Relaxed structures from a DFT study of N on O's site in a stack of monoclinic HfO2(010) between TiN(001) electrodes with 3.7 more O per nm²

They can include metastable forms and reference structures, such as a clean host or a free molecule. Learned potentials proposed many of the starting structures, and made any amorphous part.

A periodic cell (Hf56N61O119Ti60), relaxed in r2SCAN:
296
Lattice="10.59 0 0 3.6134 10.0883 0 -0.6001 1.0899 30.2853" pbc="T T T"
N 8.752 0.354 0.057
N 4.672 1.212 0.1
N 11.138 2.062 0.094
N 7.02 2.892 0.099
N 2.93 3.754 0.068
N 9.393 4.544 0.124
N 11.793 6.217 0.076
N 7.657 7.093 0.089
N 3.519 7.973 0.064
N 10.014 8.752 0.135
N 5.906 9.661 0.094
N 5.3 5.439 0.155
N 6.721 0.791 2.114
N 2.605 1.64 2.105
N 9.085 2.469 2.109
N 4.969 3.312 2.113
N 11.458 4.152 2.113
N 7.339 4.994 2.142
N 3.235 5.849 2.114
N 9.709 6.657 2.113
N 5.598 7.539 2.103
N 12.069 8.346 2.105
N 7.966 9.198 2.138
N 3.845 10.048 2.102
Ti 8.777 0.358 2.161
Ti 4.665 1.196 2.18
Ti 11.138 2.058 2.158
Ti 7.028 2.905 2.183
Ti 2.91 3.746 2.168
Ti 9.4 4.56 2.181
Ti 5.295 5.431 2.192
Ti 11.77 6.237 2.18
Ti 7.651 7.098 2.188
Ti 3.535 7.963 2.173
Ti 10.014 8.763 2.187
Ti 5.904 9.637 2.171
Ti 9.09 2.464 4.243
Ti 4.97 3.312 4.24
Ti 5.597 7.532 4.234
Ti 12.068 8.363 4.24
N 8.774 0.371 4.265
Ti 6.723 0.786 4.266
N 4.662 1.213 4.264
Ti 2.6 1.64 4.257
N 11.139 2.055 4.262
N 7.031 2.89 4.271
N 2.918 3.741 4.255
Ti 11.458 4.151 4.282
N 9.398 4.567 4.27
Ti 7.339 4.982 4.293
N 5.286 5.42 4.269
Ti 3.233 5.847 4.265
N 11.763 6.257 4.265
Ti 9.703 6.667 4.259
N 7.651 7.094 4.261
N 3.538 7.947 4.259
N 10.018 8.773 4.273
Ti 7.967 9.203 4.286
N 5.906 9.624 4.256
Ti 3.846 10.051 4.278
Ti 4.658 1.229 6.348
Ti 2.921 3.752 6.341
Ti 5.285 5.417 6.342
Ti 11.757 6.277 6.349
Ti 7.643 7.083 6.338
Ti 3.535 7.953 6.347
Ti 5.908 9.609 6.344
Ti 8.776 0.368 6.369
N 6.719 0.786 6.42
N 2.602 1.635 6.411
Ti 0.545 2.067 6.365
N 9.091 2.466 6.419
Ti 7.035 2.878 6.357
N 4.971 3.316 6.388
N 11.458 4.169 6.42
Ti 9.402 4.55 6.356
N 7.339 4.975 6.426
N 3.227 5.857 6.415
N 9.702 6.665 6.415
N 5.597 7.52 6.384
N 12.068 8.363 6.409
Ti 10.027 8.769 6.36
N 7.967 9.202 6.415
N 3.851 10.045 6.416
N 8.774 0.364 8.432
N 4.651 1.214 8.425
N 7.033 2.855 8.428
N 2.925 3.761 8.387
N 5.279 5.422 8.44
N 7.637 7.075 8.374
N 3.542 7.969 8.398
N 5.916 9.622 8.426
N 0.57 2.07 8.457
N 9.42 4.541 8.465
N 11.733 6.299 8.454
N 10.007 8.762 8.455
Ti 6.757 0.85 8.58
Ti 2.572 1.589 8.556
Ti 4.864 3.331 8.637
Ti 11.516 4.233 8.597
Ti 7.305 4.897 8.582
Ti 3.265 5.943 8.582
Ti 9.64 6.611 8.579
Ti 5.705 7.5 8.64
Ti 7.988 9.25 8.551
Ti 3.823 9.965 8.582
Ti 9.186 2.483 8.709
Ti 11.969 8.347 8.736
O 4.795 3.261 10.434
O 5.811 7.585 10.443
O 2.376 1.496 10.518
O 1.27 4.246 10.505
O 7.299 4.499 10.483
O 3.223 6.386 10.458
O 9.258 6.641 10.459
O 8.178 9.339 10.508
O 3.595 9.82 10.535
O 7.004 0.949 10.55
O 9.449 2.259 10.576
O 11.694 8.556 10.607
Hf 0.802 2.492 11.483
Hf 6.377 2.73 11.46
Hf 4.233 8.05 11.506
Hf 9.762 8.352 11.48
Hf 12.411 10.47 11.653
Hf 7.102 10.484 11.889
Hf 2.559 5.274 12.012
Hf 8.063 5.614 11.98
O 5.055 1.507 12.55
O 10.251 1.424 12.78
O 4.112 6.549 12.813
O 5.628 9.182 12.758
O 9.526 6.82 12.852
O 10.96 9.288 12.934
O 7.665 1.719 12.98
O 1.117 3.971 12.962
O 6.533 4.112 12.965
O 9.093 4.289 13.031
O 2.953 9.051 12.962
O 8.312 9.162 13.05
O 2.256 1.622 13.058
O 3.765 4.098 13.082
O 12.143 6.528 13.184
O 6.837 6.619 13.169
Hf 5.239 5.391 14.021
Hf 10.553 5.439 14.038
Hf 4.401 10.417 14.045
Hf 9.705 10.52 14.053
Hf 2.593 3.143 14.529
Hf 7.926 3.221 14.462
Hf 7.064 8.174 14.485
Hf 12.324 8.208 14.464
O 0.884 2.038 15.189
O 6.296 2.1 15.159
O 5.385 7.111 15.189
O 10.703 7.12 15.236
O 9.34 4.531 15.544
O 3.174 9.556 15.504
O 5.841 9.562 15.502
O 8.517 9.55 15.528
O 11.134 9.613 15.542
O 1.369 4.549 15.569
O 4.042 4.603 15.563
O 6.696 4.557 15.555
N 3.618 2.024 15.803
O 8.857 2.064 15.862
O 2.712 7.115 15.871
O 8.019 7.095 15.876
Hf 5.207 3.111 16.573
Hf 10.554 3.135 16.608
Hf 4.411 8.172 16.608
Hf 9.708 8.19 16.631
Hf 2.658 5.409 17.044
Hf 7.131 10.506 17.005
Hf 12.401 10.468 17.047
Hf 7.941 5.394 17.061
O 10.495 1.426 17.743
O 5.225 1.432 17.77
O 4.348 6.488 17.762
O 9.642 6.468 17.759
O 1.227 4.017 18.094
O 6.528 4.031 18.109
O 3.022 9.067 18.147
O 5.667 9.061 18.071
O 10.984 9.073 18.082
O 3.871 4.029 18.174
O 9.168 4.009 18.165
O 8.349 9.049 18.168
O 2.565 1.422 18.521
O 7.861 1.432 18.512
O 7.001 6.485 18.492
O 12.298 6.477 18.499
Hf 5.299 5.401 19.189
Hf 10.593 5.405 19.193
Hf 4.464 10.447 19.182
Hf 9.755 10.449 19.201
Hf 2.598 3.141 19.623
Hf 7.882 3.155 19.631
Hf 7.05 8.205 19.605
Hf 12.349 8.19 19.623
O 0.885 2.072 20.334
O 5.349 7.117 20.335
O 10.638 7.121 20.332
O 6.183 2.075 20.354
O 4.028 4.537 20.68
O 9.32 4.542 20.682
O 3.19 9.579 20.666
O 5.829 9.574 20.736
O 8.477 9.594 20.678
O 11.13 9.573 20.747
O 1.372 4.524 20.754
O 6.668 4.533 20.773
O 3.529 2.088 21.099
O 8.849 2.085 21.075
O 2.704 7.114 21.069
O 7.997 7.13 21.067
Hf 10.537 3.138 21.774
Hf 5.232 3.153 21.786
Hf 4.398 8.183 21.757
Hf 9.694 8.189 21.77
Hf 2.637 5.399 22.207
Hf 7.937 5.442 22.214
Hf 7.085 10.45 22.204
Hf 12.395 10.47 22.207
O -0.116 1.457 22.978
O 5.138 1.484 22.985
O 4.319 6.491 22.962
O 9.621 6.508 22.971
O 1.211 3.989 23.293
O 3.84 4.013 23.304
O 6.489 4.027 23.32
O 9.167 4.058 23.321
O 5.649 9.043 23.256
O 3.003 9.072 23.285
O 8.302 9.078 23.266
O 10.964 9.063 23.266
O 7.803 1.497 23.589
O 1.636 6.484 23.588
O 6.957 6.492 23.636
O 2.5 1.395 23.68
Hf 9.773 10.452 24.312
Hf 5.28 5.422 24.358
Hf 10.604 5.399 24.369
Hf 4.427 10.38 24.367
Hf 2.62 3.089 24.788
Hf 7.935 3.197 24.78
Hf 7.104 8.217 24.805
Hf 12.383 8.164 24.788
O 5.499 6.995 25.648
O 10.784 7.09 25.643
O 6.432 1.922 25.71
O 8.588 9.517 25.734
O 1.06 1.803 25.829
O 4.008 4.45 25.774
O 3.25 9.319 25.794
O 11.208 9.669 25.832
O 1.363 4.328 25.893
O 9.376 4.56 25.86
O 5.817 9.498 25.855
O 9.051 2.088 26.032
O 2.803 6.787 25.976
O 8.222 7.068 26.015
O 6.704 4.434 26.056
O 3.667 2.013 26.276
Hf 4.271 7.984 26.849
Hf 9.785 8.341 26.821
Hf 5.23 3.129 26.937
Hf 10.51 3.139 27.177
Hf 8.117 5.565 27.334
Hf 7.943 1.036 27.369
Hf 2.561 5.251 27.363
Hf 5.95 10.875 27.375
O 9.879 1.258 28.236
O 11.212 5.05 28.214
O 6.346 2.015 28.282
O 1.722 2.584 28.259
O 8.728 3.768 28.273
O 4.159 4.272 28.31
O 5.037 9.104 28.333
O 11.087 9.353 28.295
O 6.525 6.022 28.37
O 3.077 6.965 28.361
O 9.117 7.225 28.36
O 7.539 10.339 28.378
Ti 10.953 5.259 30.098
Ti 3.155 11.12 30.127
Ti 1.967 2.669 30.242
Ti 8.511 3.636 30.242
Ti 6.631 6.104 30.178
Ti 2.695 6.993 30.248
Ti 9.071 7.665 30.248
Ti 5.032 8.705 30.241
Ti 11.413 9.371 30.232
Ti 7.472 10.273 30.18
Ti 6.149 1.925 30.265
Ti 4.35 4.356 30.271

A periodic cell (Hf56N61O119Ti60), relaxed in HSE06:
296
Lattice="10.59 0 0 3.6134 10.0883 0 -0.6001 1.0899 30.2853" pbc="T T T"
Ti 6.761 0.853 0.011
Ti 4.935 3.251 0.018
N 8.744 0.357 0.101
N 4.671 1.215 0.135
N 11.138 2.06 0.129
N 7.018 2.887 0.133
N 2.936 3.749 0.107
N 11.792 6.22 0.104
N 7.654 7.093 0.117
N 3.516 7.972 0.093
N 5.899 9.659 0.131
N 9.396 4.543 0.158
N 5.297 5.443 0.183
N 10.013 8.747 0.164
N 6.72 0.792 2.115
N 2.601 1.638 2.107
N 9.085 2.472 2.11
N 4.967 3.313 2.116
N 11.461 4.153 2.111
N 7.337 4.994 2.145
N 3.234 5.851 2.114
N 9.708 6.653 2.113
N 5.596 7.541 2.104
N 12.065 8.343 2.106
N 7.967 9.197 2.142
N 3.839 10.047 2.103
Ti 8.776 0.355 2.197
Ti 4.663 1.192 2.21
Ti 11.134 2.059 2.192
Ti 7.031 2.911 2.214
Ti 2.907 3.75 2.2
Ti 9.406 4.567 2.215
Ti 5.291 5.439 2.219
Ti 11.772 6.234 2.212
Ti 7.652 7.098 2.213
Ti 3.527 7.964 2.204
Ti 10.018 8.754 2.216
Ti 5.894 9.63 2.203
Ti 9.085 2.46 4.241
Ti 4.968 3.306 4.241
Ti 5.603 7.534 4.237
Ti 12.064 8.37 4.241
N 8.771 0.372 4.265
Ti 6.716 0.788 4.263
N 4.66 1.213 4.263
Ti 2.604 1.638 4.256
N 11.139 2.054 4.262
N 7.028 2.89 4.271
N 2.919 3.739 4.255
Ti 11.459 4.144 4.276
N 9.396 4.567 4.269
Ti 7.33 4.98 4.286
N 5.286 5.419 4.268
Ti 3.242 5.842 4.262
N 11.762 6.257 4.265
Ti 9.691 6.672 4.257
N 7.648 7.095 4.261
N 3.537 7.947 4.259
N 10.014 8.775 4.272
Ti 7.964 9.209 4.282
N 5.905 9.625 4.256
Ti 3.849 10.054 4.275
Ti 8.777 0.367 6.333
Ti 4.657 1.234 6.316
Ti 0.542 2.071 6.327
Ti 7.042 2.885 6.323
Ti 2.913 3.762 6.311
Ti 9.408 4.55 6.322
Ti 5.281 5.417 6.314
Ti 11.751 6.28 6.315
Ti 7.644 7.074 6.31
Ti 3.525 7.945 6.311
Ti 10.028 8.765 6.326
Ti 5.901 9.604 6.311
N 6.719 0.789 6.416
N 2.6 1.634 6.407
N 9.095 2.467 6.415
N 4.967 3.317 6.38
N 11.458 4.171 6.416
N 7.338 4.974 6.422
N 3.224 5.861 6.412
N 9.7 6.663 6.412
N 5.596 7.52 6.378
N 12.063 8.362 6.409
N 7.966 9.202 6.41
N 3.847 10.042 6.412
N 7.636 7.072 8.344
N 8.771 0.366 8.395
N 4.65 1.211 8.388
N 0.574 2.066 8.412
N 7.037 2.857 8.389
N 2.922 3.765 8.357
N 9.419 4.542 8.433
N 5.279 5.421 8.41
N 11.731 6.296 8.423
N 3.535 7.969 8.361
N 9.998 8.768 8.413
N 5.914 9.627 8.39
Ti 6.769 0.869 8.547
Ti 2.557 1.572 8.525
Ti 8 9.264 8.517
Ti 3.81 9.947 8.549
Ti 4.848 3.333 8.592
Ti 11.529 4.247 8.572
Ti 7.299 4.884 8.559
Ti 3.266 5.958 8.559
Ti 9.624 6.598 8.551
Ti 5.715 7.5 8.594
Ti 9.202 2.487 8.671
Ti 11.95 8.346 8.689
O 4.802 3.247 10.382
O 3.216 6.388 10.428
O 9.255 6.643 10.425
O 5.798 7.606 10.389
O 7.019 0.982 10.506
O 2.366 1.483 10.484
O 9.477 2.252 10.529
O 1.273 4.239 10.47
O 7.304 4.496 10.455
O 8.188 9.345 10.476
O 3.577 9.795 10.491
O 11.668 8.568 10.559
Hf 6.363 2.732 11.44
Hf 0.81 2.492 11.46
Hf 4.238 8.048 11.477
Hf 9.76 8.344 11.454
Hf 12.41 10.47 11.614
Hf 7.102 10.476 11.859
Hf 2.562 5.277 11.991
Hf 8.064 5.606 11.961
O 5.055 1.497 12.522
O 10.257 1.41 12.738
O 5.627 9.187 12.734
O 4.12 6.538 12.776
O 9.533 6.806 12.818
O 1.122 3.977 12.936
O 6.536 4.119 12.944
O 2.953 9.047 12.938
O 10.959 9.291 12.904
O 2.255 1.621 13.031
O 7.66 1.721 12.956
O 9.091 4.292 13.027
O 8.308 9.16 13.028
O 3.762 4.103 13.072
O 12.148 6.522 13.175
O 6.843 6.615 13.155
Hf 5.238 5.393 14.008
Hf 10.555 5.439 14.027
Hf 4.399 10.418 14.024
Hf 9.705 10.518 14.032
Hf 7.92 3.218 14.447
Hf 12.323 8.206 14.445
Hf 2.59 3.139 14.513
Hf 7.062 8.171 14.471
O 6.289 2.099 15.138
O 0.877 2.04 15.164
O 5.382 7.114 15.171
O 10.699 7.123 15.216
O 6.694 4.549 15.545
O 9.338 4.525 15.536
O 8.514 9.545 15.511
O 3.171 9.552 15.486
O 5.836 9.556 15.488
O 11.131 9.608 15.527
O 1.368 4.539 15.56
O 4.04 4.598 15.552
N 3.612 2.027 15.797
O 8.854 2.066 15.855
O 2.709 7.118 15.864
O 8.018 7.096 15.869
Hf 5.202 3.106 16.564
Hf 10.551 3.131 16.599
Hf 4.406 8.171 16.598
Hf 9.703 8.188 16.621
Hf 2.659 5.409 17.034
Hf 7.129 10.507 16.996
Hf 12.399 10.468 17.036
Hf 7.942 5.394 17.053
O 10.492 1.423 17.732
O 5.221 1.429 17.761
O 4.345 6.487 17.753
O 9.639 6.467 17.751
O 1.225 4.022 18.089
O 6.527 4.036 18.106
O 3.02 9.072 18.14
O 5.664 9.066 18.065
O 10.982 9.078 18.074
O 3.869 4.035 18.171
O 9.166 4.015 18.163
O 8.346 9.054 18.162
O 2.561 1.419 18.519
O 7.858 1.43 18.51
O 6.998 6.482 18.49
O 12.294 6.474 18.497
Hf 5.298 5.404 19.187
Hf 10.593 5.407 19.192
Hf 4.464 10.449 19.18
Hf 9.755 10.451 19.199
Hf 2.595 3.138 19.621
Hf 7.879 3.152 19.629
Hf 7.048 8.202 19.602
Hf 12.346 8.187 19.62
O 0.884 2.074 20.333
O 5.349 7.119 20.332
O 10.638 7.123 20.33
O 6.183 2.076 20.352
O 4.028 4.53 20.683
O 9.32 4.535 20.685
O 3.188 9.572 20.665
O 5.829 9.569 20.738
O 8.477 9.587 20.678
O 11.129 9.566 20.749
O 1.372 4.516 20.759
O 6.668 4.526 20.778
O 3.531 2.089 21.104
O 8.848 2.087 21.083
O 2.704 7.115 21.074
O 7.998 7.13 21.074
Hf 10.536 3.136 21.781
Hf 5.231 3.15 21.792
Hf 4.396 8.182 21.762
Hf 9.691 8.186 21.776
Hf 2.638 5.401 22.212
Hf 7.94 5.441 22.22
Hf 7.087 10.452 22.209
Hf 12.396 10.473 22.212
O -0.116 1.454 22.983
O 5.14 1.48 22.989
O 4.319 6.489 22.965
O 9.623 6.503 22.974
O 1.21 3.994 23.305
O 3.84 4.018 23.316
O 6.489 4.03 23.331
O 9.166 4.062 23.337
O 3.003 9.077 23.29
O 5.65 9.05 23.262
O 8.303 9.082 23.274
O 10.964 9.07 23.273
O 7.807 1.493 23.612
O 1.638 6.479 23.605
O 2.502 1.396 23.695
O 6.958 6.488 23.652
Hf 9.776 10.453 24.328
Hf 5.279 5.423 24.368
Hf 10.603 5.399 24.386
Hf 4.431 10.382 24.379
Hf 2.616 3.089 24.806
Hf 7.936 3.196 24.8
Hf 7.103 8.213 24.816
Hf 12.381 8.162 24.796
O 10.779 7.095 25.65
O 6.433 1.919 25.736
O 5.493 6.998 25.66
O 8.59 9.51 25.743
O 1.063 1.8 25.849
O 4.011 4.449 25.791
O 3.252 9.313 25.795
O 1.363 4.323 25.921
O 9.374 4.563 25.882
O 5.813 9.491 25.871
O 11.201 9.66 25.854
O 2.796 6.798 26.006
O 8.214 7.077 26.048
O 9.044 2.102 26.072
O 6.702 4.428 26.076
O 3.665 2.022 26.3
Hf 9.781 8.336 26.84
Hf 4.269 7.99 26.866
Hf 5.227 3.135 26.963
Hf 10.507 3.139 27.218
Hf 7.931 1.034 27.391
Hf 2.56 5.258 27.387
Hf 8.11 5.567 27.361
Hf 5.962 10.871 27.393
O 9.847 1.265 28.28
O 6.353 2.029 28.314
O 1.704 2.549 28.3
O 8.744 3.794 28.315
O 4.145 4.264 28.338
O 11.235 5.038 28.258
O 11.076 9.36 28.327
O 6.535 6.002 28.421
O 3.079 6.963 28.392
O 9.12 7.222 28.387
O 5.031 9.108 28.357
O 7.532 10.355 28.427
Ti 10.969 5.262 30.143
Ti 6.617 6.104 30.223
Ti 7.486 10.272 30.222
Ti 3.134 11.114 30.162
Ti 1.95 2.65 30.274
Ti 8.522 3.655 30.275
Ti 2.709 7.006 30.274
Ti 9.066 7.65 30.272
Ti 5.037 8.719 30.265
Ti 11.396 9.355 30.257
